Simulation summary

According to r2SCAN+rVV10, Ruddlesden-Popper Ba2HfO4 ((001) film at -2% biaxial strain, space group I4/mmm) (remark: not checked against measurements) has a strain energy relative to the stress-free cell of 85.3 meV per formula unit and a mean in-plane stress (positive if tensile) of -6.1 GPa.

At the LDA level, a cell of 16 MgO formula units in the NaCl structure with 2 Be substituting for Mg (one quasi-random cell, (001) film at -1% biaxial strain, space group P1) (remark: not checked against measurements) shows a strain energy relative to the stress-free cell of 3.3 meV per formula unit and a mean in-plane stress (positive if tensile) of -3.0 GPa.